With HSE06-D3(BJ)//r2SCAN+rVV10, we obtain for the reaction O-H* + InMe3 → O-InMe2* + CH4 (first ligand exchange) on α-quartz SiO2(0001) with 9.7 geminal silanols per nm² (1.44 nm² cell) (remark: not checked against measurements) a precursor-state adsorption energy before reaction (negative = bound) of -0.73 eV, a reaction energy from separated reactants to separated products of -1.95 eV, a ΔE_rxn from the separated reactants to the adsorbed products, prior to desorption of -2.12 eV and an energy of desorption of the gaseous product of 0.17 eV.